rev-vdW-DF2 run on barium atom replacing molybdenum in a free-standing 2H-MoS2 monolayer (remark: the same atoms are lower as another defect; a lower bound, as the guest's own compounds aren't counted; not checked against measurements) finished: E^f(q = 0) at the Mo-rich limit, Ba chemical potential set by bulk bcc Ba = 5.34 eV, E^f(q = 0) at the S-rich limit, Ba chemical potential set by bulk bcc Ba = 2.66 eV
r2SCAN+rVV10 run on antimony atom replacing molybdenum in a free-standing 2H-MoSe2 monolayer (remark: not checked against measurements) finished: formation energy when neutral (from solid Sb and bcc Mo) = 4.79 eV
r2SCAN+rVV10 run on Cl on Se's site beside Cl on Se's site in the same plane in free-standing monolayer 2H-WSe2 (remark: not checked against measurements) finished: neutral-state formation energy with gaseous Cl2 and solid selenium as the reference phases = 1.80 eV
HSE06 run on vacancy of N beside a vacancy of N in free-standing monolayer h-BN (remark: depends on the cell's size; not checked against measurements) finished: uncharged-defect formation energy (μ from N2 gas) = 12.36 eV, neutral-state formation energy at the B-rich chemical potential limit = 7.02 eV, neutral-state formation energy at the N-rich chemical potential limit = 12.36 eV
rev-vdW-DF2 run on V_Ga point defect in a suspended GaTe monolayer (remark: not checked against measurements) finished: ΔHf (neutral, Δμ_Ga = 0, bulk Ga reference) = 1.96 eV, neutral-state formation energy at the Ga-rich chemical potential limit = 1.96 eV, neutral-state formation energy at the Te-rich chemical potential limit = 1.38 eV
HSE06 run on an adatom of Au on free-standing monolayer GeS (puckered) (remark: not checked against measurements) finished: ΔHf(q = 0) vs fcc Au = 1.65 eV
r2SCAN+rVV10 run on gold atom replacing tungsten in a free-standing 2H-WS2 monolayer (remark: a lower bound, as the guest's own compounds aren't counted; not checked against measurements) finished: E_f (q = 0, W-rich, μ_Au = μ(fcc Au)) = 6.95 eV, E_f (q = 0, S-rich, μ_Au = μ(fcc Au)) = 4.40 eV
r2SCAN+rVV10 run on Ge substituting for Sn in free-standing monolayer SnO (remark: a lower bound, as the guest's own compounds aren't counted; not checked against measurements) finished: E^f(q = 0) at the Sn-rich limit, Ge chemical potential set by bulk Ge in the diamond structure = 0.54 eV, E^f(q = 0) at the O-rich limit, Ge chemical potential set by bulk Ge in the diamond structure = -2.09 eV
r2SCAN+rVV10 run on substitutional Y on the Pd site in a freestanding pentagonal PdSe2 monolayer (remark: a lower bound, as the guest's own compounds aren't counted; not checked against measurements) finished: neutral defect formation energy under Se-rich conditions, with μ_Y referenced to hcp Y = -2.68 eV, neutral defect formation energy under Pd-rich conditions, with μ_Y referenced to hcp Y = -2.17 eV
r2SCAN+rVV10 run on N on Se's site in free-standing monolayer 1T-SnSe2 (remark: a lower bound, as the guest's own compounds aren't counted; not checked against measurements) finished: formation energy of the neutral defect under Sn-rich conditions, with μ_N referenced to N2 gas = 2.14 eV, formation energy of the neutral defect under Se-rich conditions, with μ_N referenced to N2 gas = 2.70 eV
rev-vdW-DF2 run on an adatom of O on free-standing monolayer MoSi2N4 (remark: not checked against measurements) finished: uncharged-defect formation energy (μ from O2 gas) = 0.58 eV
HSE06 run on C on Se's site in free-standing monolayer InSe (remark: not checked against measurements) finished: formation energy when neutral (from graphite and solid Se) = 5.12 eV
rev-vdW-DF2 run on Cl_N in free-standing monolayer β-ZrNCl (remark: depends on the cell's size; a carrier spreads over the cell; the same atoms are lower as another defect; not checked against measurements) finished: formation energy when neutral (from Cl2 gas and N2 gas) = 3.18 eV
rev-vdW-DF2 run on Cl_S in free-standing puckered monolayer SnS (remark: depends on the cell's size; a carrier spreads over the cell; a lower bound, as the guest's own compounds aren't counted; not checked against measurements) finished: formation energy of the neutral defect under Sn-rich conditions, with μ_Cl referenced to Cl2 gas = -0.63 eV, formation energy of the neutral defect under S-rich conditions, with μ_Cl referenced to Cl2 gas = 0.20 eV
rev-vdW-DF2 run on H_S in free-standing monolayer 1T-PtS2 (remark: not checked against measurements) finished: neutral-defect formation energy versus H2(g) and α-S = 1.92 eV
r2SCAN+rVV10 run on Re_Hf in free-standing monolayer 1T-HfS2 (remark: a lower bound, as the guest's own compounds aren't counted; not checked against measurements) finished: neutral defect formation energy under Hf-rich conditions, with μ_Re referenced to hcp Re = 4.88 eV, neutral defect formation energy under S-rich conditions, with μ_Re referenced to hcp Re = -0.33 eV